DFT results

r²SCAN-L run on ScCoP [Pnma], (010)-oriented surface, 9.3 Å film finished: density of states within about 0.2 eV of the Fermi energy = 0.706 states/eV per atom
SevenNet-l3i5 (machine-learned potential) run on V₃Mo [Cmcm], (110)-oriented surface, 9.8 Å film finished: surface energy = 3.05 J/m2
r2SCAN run on SrTa₂O₆ [P4/mmm], neutral point defect V_Sr, 36-atom cell, from the pure elements finished: formation energy = 10.12 eV
r2SCAN run on Sr₂Pd₄GeBi₃ [P4̄m2], neutral point defect V_Pd (site 2 of 3), 30-atom cell finished: density of states within about 0.4 eV of the Fermi energy = 0.501 states/eV per atom
r2SCAN run on Ca₃FeN₃ [P6₃/m], neutral point defect V_N, 28-atom cell finished: average outward breathing displacement of the defect's nearest neighbours = 0.041 angstrom, maximum host-atom displacement = 0.169 angstrom
LDA run on Ca₂Cu₇Al₃ [P2/m], neutral point defect Al_Cu (site 1 of 5), 24-atom cell finished: density of states within about 0.4 eV of the Fermi energy = 0.429 states/eV per atom
PBEsol run on PbCd₂SeTe₂ [Cm] finished: E_f = -0.33 eV atom⁻¹
r2SCAN run on Ir₂PbGe [Pmc2₁] finished: density of states within about 0.4 eV of the Fermi energy = 0.478 states/eV per atom